Simulation summary

| compound | symmetry | system | theory | remark | formation energy E_f of the most favorable swap defect between two different elements [eV] |
|---|---|---|---|---|---|
| monoclinic Al4Fe3Re2 | C2/m | - | r2SCAN meta-GGA | - | 0.23 |
| monoclinic Mn24Ni5 | C2 | - | r2SCAN meta-GGA | - | -0.87 |
| MnAuSn | F-43m | elements: metals | r2SCAN meta-GGA | - | 1.61 |
| monoclinic Cu2MgSSe3Si | Cm | - | r²SCAN+rVV10 | - | 0.33 |
| Laves phase Fe3GeU2 | - | - | r2SCAN meta-GGA | - | 0.83 |
| orthorhombic Rb2Te3 | Pnma | - | r²SCAN+rVV10 | - | 1.46 |
| MnZn5 | Cmmm | - | r2SCAN meta-GGA | - | 0.45 |
| orthorhombic AlTb2Te | Cmcm | - | r2SCAN meta-GGA | - | 1.29 |
| Fe3Ni13 | Im-3m | elements: metals | r2SCAN meta-GGA | - | -0.04 |
| orthorhombic Ba5N6Si2 | P2_12_12_1 | - | r2SCAN meta-GGA | - | 3.74 |
| In4AsP3 | Amm2 | - | r²SCAN+rVV10 | - | 3.24 |
| hexagonal Sb3Sr5 | P6_3/mcm | - | r2SCAN meta-GGA | another defect is cheaper | 4.03 |